Computed values

r2SCAN+rVV10 gives monoclinic Ag2SiF7 (C2/c, No. 15) a highest spin moment in any atom-centred sphere of 0.26 Bohr magnetons and a ΔE (lowest non-altermagnetic order minus lowest altermagnetic order) of -1.5 meV per magnetic atom. DFT (r2SCAN) gives orthorhombic Y5Fe2Se2 (Cmcm, No. 63) a highest spin moment in any atom-centred sphere of 2.30 Bohr magnetons. DFT (r2SCAN) gives monoclinic BiMn2GaS6 (P21/m, No. 11) a highest spin moment in any atom-centred sphere of 3.93 Bohr magnetons. r2SCAN+U predicts that trigonal Ba3BiFe2O9 (P-3m1, No. 164) has a highest spin moment in any atom-centred sphere of 3.77 Bohr magnetons. r2SCAN+rVV10 predicts that triclinic NaGdCl4 (P-1, No. 2) has a highest spin moment in any atom-centred sphere of 6.94 Bohr magnetons. r2SCAN+U gives Ba2Fe3O8 (P-1) a highest spin moment in any atom-centred sphere of 3.30 Bohr magnetons. DFT (r2SCAN) gives orthorhombic Sc6MnPt5 (Immm, No. 71) a highest spin moment in any atom-centred sphere of 4.14 Bohr magnetons. DFT (r2SCAN) gives orthorhombic AcMnO2S (Cmcm, No. 63) a highest spin moment in any atom-centred sphere of 3.08 Bohr magnetons. DFT (r2SCAN) gives monoclinic TlPt(SO4)2 (C2/m, No. 12) a highest spin moment in any atom-centred sphere of 0.54 Bohr magnetons. DFT (r2SCAN) predicts that tetragonal NbFePd6 (P4/mmm, No. 123) has a highest spin moment in any atom-centred sphere of 3.59 Bohr magnetons. r2SCAN+U+rVV10 predicts that triclinic Co(PF6)2 (P-1, No. 2) has a highest spin moment in any atom-centred sphere of 2.67 Bohr magnetons. DFT (r2SCAN) predicts that Eu(BH4)3 (Fm-3c) has a highest spin moment in any atom-centred sphere of 6.03 Bohr magnetons, an average spin splitting within 1 eV below the valence band maximum of 0.017 eV and a splitting between spin-up and spin-down bands averaged over the bottom 1 eV of empty states of 0.002 eV. DFT (r2SCAN) gives YMn2AsN (Cmcm) a highest spin moment in any atom-centred sphere of 2.89 Bohr magnetons and a ΔE (lowest non-altermagnetic order minus lowest altermagnetic order) of -128 meV per magnetic atom. DFT (r2SCAN) gives orthorhombic Zr2Si (Pnma, No. 62) a highest spin moment in any atom-centred sphere of 0.19 Bohr magnetons, an average spin splitting within 1 eV below the valence band maximum of 0.032 eV, a splitting between spin-up and spin-down bands averaged over the bottom 1 eV of empty states of 0.042 eV, a maximum current spin polarization of 8 % and a ΔE (lowest non-altermagnetic order minus lowest altermagnetic order) of -1.7 meV per magnetic atom. DFT (r2SCAN) gives monoclinic Ti4V3 (P21/m, No. 11) a highest spin moment in any atom-centred sphere of 2.06 Bohr magnetons. r2SCAN+U gives monoclinic CaCoTeO5 (C2/c, No. 15) a highest spin moment in any atom-centred sphere of 2.47 Bohr magnetons. DFT (r2SCAN) gives tetragonal Sc5Co2Zn (I4/mcm, No. 140) a highest spin moment in any atom-centred sphere of 0.64 Bohr magnetons. DFT (r2SCAN) predicts that tetragonal SrEuTiO4 (I4mm, No. 107) has a highest spin moment in any atom-centred sphere of 6.57 Bohr magnetons. DFT (r2SCAN) gives orthorhombic NaGdTiO4 (Pbcm, No. 57) a highest spin moment in any atom-centred sphere of 6.83 Bohr magnetons and a ΔE (lowest non-altermagnetic order minus lowest altermagnetic order) of -0.2 meV per magnetic atom. DFT (r2SCAN) gives orthorhombic Co3Zn5 (Fmmm, No. 69) a highest spin moment in any atom-centred sphere of 1.68 Bohr magnetons. r2SCAN+U gives LaTiO3 (R-3c) a highest spin moment in any atom-centred sphere of 0.63 Bohr magnetons, an average spin splitting within 1 eV below the valence band maximum of 0.003 eV, a splitting between spin-up and spin-down bands averaged over the bottom 1 eV of empty states of 0.018 eV and a ΔE (lowest non-altermagnetic order minus lowest altermagnetic order) of 0.5 meV per magnetic atom. In experiments on LaTiO3 (orthorhombic, Pnma), the ordered moment is 0.45 μB (for Ti, 10 K). DFT (r2SCAN) gives tetragonal CoRu3Al4 (I4/mmm, No. 139) a highest spin moment in any atom-centred sphere of 0.73 Bohr magnetons. DFT (r2SCAN) gives hexagonal Cr4ZnGaN2 (P-6m2, No. 187) a highest spin moment in any atom-centred sphere of 2.39 Bohr magnetons and a ΔE (lowest non-altermagnetic order minus lowest altermagnetic order) of -156 meV per magnetic atom. r2SCAN+U predicts that Cu3MgO4 (Pmm2) has a highest spin moment in any atom-centred sphere of 0.69 Bohr magnetons. DFT (r2SCAN) gives tetragonal CoRh6Ir (P4/mmm, No. 123) a highest spin moment in any atom-centred sphere of 2.20 Bohr magnetons. r2SCAN+U gives orthorhombic Li4Fe2O5 (Cmmm, No. 65) a highest spin moment in any atom-centred sphere of 3.90 Bohr magnetons. r2SCAN+U gives monoclinic Li5Mn5O12 (C2/m, No. 12) a highest spin moment in any atom-centred sphere of 3.30 Bohr magnetons. DFT (r2SCAN) predicts that monoclinic Ti4Co2Al5 (P2/m, No. 10) has a highest spin moment in any atom-centred sphere of 0.74 Bohr magnetons. DFT (r2SCAN) predicts that ScTiS (P4/nmm) has a highest spin moment in any atom-centred sphere of 0.67 Bohr magnetons. DFT (r2SCAN) gives tetragonal Sc14MgHf (P4/mmm, No. 123) a highest spin moment in any atom-centred sphere of 0.68 Bohr magnetons. DFT (r2SCAN) predicts that monoclinic Mn2FeGeC (C2/m, No. 12) has a highest spin moment in any atom-centred sphere of 2.95 Bohr magnetons. r2SCAN+U gives orthorhombic Cu2ZnF6 (Pnnm, No. 58) a highest spin moment in any atom-centred sphere of 0.80 Bohr magnetons and a ΔE (lowest non-altermagnetic order minus lowest altermagnetic order) of -5.7 meV per magnetic atom.